DFT results

- rhombohedral Bi₂Te₃ (No. 166), two-dimensional structure, layer count 3: LDA theoretical smallest valence-to-conduction band gap at the same k-point 0.416 eV; vs measured: bulk Bi2Te3 (R-3m): smallest direct gap = 0.18 eV
- orthorhombic ordered Si₀.₅Sn₀.₅ (No. 44), (100)-oriented surface, 4.2 Å thick hydrogen-passivated film: LDA theoretical smallest valence-to-conduction band gap at the same k-point 1.845 eV
- diamond-cubic Ge (Fd-3m), (111) surface, 16.6 Å film, hydrogen-capped: PBEsol (remark: doubtful: the gap is so narrow that the bands may be crossed or inverted) theoretical smallest valence-to-conduction band gap at the same k-point 0.111 eV
- monoclinic Bi₅SbTe₉ (No. 8), two-dimensional structure, layer number N = 1: PBE0@PBE theoretical smallest valence-to-conduction band gap at the same k-point 2.210 eV